Calculated properties

Compound & Symmetry & System & Method & Remark & Result \\
\hline
uncovered (111) face of CoSi2 with a terminal silicon–cobalt–silicon trilayer & - & Hf atom (in HfI3; bonded to 3 I, and to 4 Si and 3 Co of the surface) of reacted HfI4 (split into HfI3 (on Co and Si) and I (on Co and Si)), 0.91 nm⁻² coverage & r²SCAN on r²SCAN+rVV10 geometries & other products may be lower & Bader charge of Hf (ground state) 1.79 e; Bader charge of Hf (with the core hole, counting its charge) 1.37 e; adsorbate's gain of Bader electrons with the core hole (which overstates the charge transfer) 1.25 \\
cyclopentadienyldicarbonylcobalt(I) on bare Pt(111) & - & molecular adsorption, coverage 0.94 nm⁻² & rev-vdW-DF2 & - & shortest bond from adsorbate C to surface Pt 1.99 Å \\
Al(C2H5) adsorbed on the Al/Cu-terminated (101) surface of θ-CuAl2 & - & - & RPBE//rev-vdW-DF2 & the same calculation in rev-vdW-DF2 missed its lab check & formation energy (against Al(s), CH4(g) and H2(g)) 1.33 eV \\
a free-standing (110) film of 4 cation layers cut from non-polar orthorhombic (Pbcn) ZrO2 & - & indexed on a 5.0 × 5.6 × 5.2 Å cell, with 3 H2O taken up on each face per 39 Å² cell & r²SCAN on r²SCAN+rVV10 geometries & the same calculation in r2SCAN+rVV10 missed its lab check; the Pbcn crystal isn't quite a minimum; the bare film is only metastable; it may have no barrier to the lower form; only metastable & energy change from the bare film (per H2O taken up, negative if favorable) -1.476 eV \\
Co_4/SiO2(101) (α-cristobalite, 4.9 NH2 nm⁻²) & - & most favorable stacked or standing-up configuration & r²SCAN+rVV10 & may include a change of the surface itself; the surface is metastable, as it has a lower form & shortest Co-Co distance within the cluster 2.20 Å; shortest distance to a surface N atom 2.02 Å; net Bader charge on the cluster -0.04 e; net Hirshfeld spin moment on the cluster 7.9 μB; adhesion energy against the free cluster frozen in this shape (positive if bound) 2.57 eV \\
Si40O70 model of amorphous SiOₓ with x = 1.75 & - & reaction Si-Si + NH3 → Si-NH2 + H-Si of one molecule with one Si-Si bond, at one 2.37 Å bond picked for a low transition state, with the attacked Si bonded to 3 O and 1 Si, and the leaving Si to 3 O and 1 Si at angles of 107°, 110° and 112° to the bond, at the transition state & r²SCAN+rVV10 & the glass is a bond-switching model & imaginary wavenumber with the rest of the glass held still 342 cm-1; distance from the attacked Si to the leaving Si 3.27 Å; distance from the attacked Si to the molecule's N 1.84 Å; distance from the molecule's N to the transferred H 1.10 Å; distance from the leaving Si to the transferred H 2.14 Å \\
tetragonal rutile SnO2 & - & (N_{O}–Al_{Sn}) defect complex, charge +4, C1 symmetry, local vibrational mode: the 4th highest of 6 found about its light atoms & r2SCAN & its lab check passed, but had no case like this; the defect has a further local mode, which wasn't calculated & harmonic wavenumber 821 cm-1; harmonic wavenumber (¹⁵N in place of ¹⁴N at the defect's N) 816 cm-1 \\
a-InZnO (In:Zn = 5:1) & - & In atom (with a share of the trapped electrons; neighbours O at 2.09, 2.22, 2.25, 2.37 and 2.40 Å; nearest metal In at 2.89 Å; 3.95 Å from the defect) at interstitial H (charge -1; as a hydroxyl; nearest metals In at 2.5 Å, In at 2.5 Å, In at 2.6 Å, In at 2.9 Å and In at 2.9 Å) & r²SCAN ΔSCF & not checked against measurements; a learned potential made the glass; the structure isn't a minimum in HSE06; it may ionize in a larger cell; metals trap two of the electrons, and in HSE06 such forms are almost never as stable as charge +1; includes a lasting rearrangement of the glass; without the cell's charged background, about 0.2 eV higher per unit of positive charge & core-level In 3d binding-energy shift (relative to its element's mean in the defect-free film) -0.46 eV \\
Ni(CH3N(CH3)CH2CHN(CH3)CH3) adsorbed on Ni/Si-terminated NiSi(010) (axes b < a < c) & - & - & r²SCAN+rVV10//rev-vdW-DF2 & the same calculation in rev-vdW-DF2 missed its lab check & formation energy (against Ni(s), CH4(g), NH3(g) and H2(g)) 3.80 eV \\
acetic acid adsorbed on GaAs(100)-(2×2), ending in As dimers with one H each & - & molecular adsorption, coverage 0.78 nm⁻² & rev-vdW-DF2//r²SCAN+rVV10 & not checked against measurements & adsorption energy (negative if bound) -0.48 eV \\
NbAl3 & I4/mmm & Ir diffusing by the vacancy mechanism, Al-site substitutional–vacancy pair, vacancy also on the Al site & optB86b-vdW on r²SCAN geometries & the same calculation in r2SCAN missed its lab check & activation energy of diffusion at a fixed vacancy concentration 1.92 eV \\
GaSb (F-43m) with Cd on 6.25% of the Ga sites (1.1×10²¹ cm⁻³) & - & periodic array of neutral dopants, at the undoped r2SCAN+rVV10 lattice, no spin-orbit coupling & HSE06 on r²SCAN geometries & not checked against measurements & number of free holes per dopant 1; calculated band gap of the undoped host 0.838 eV \\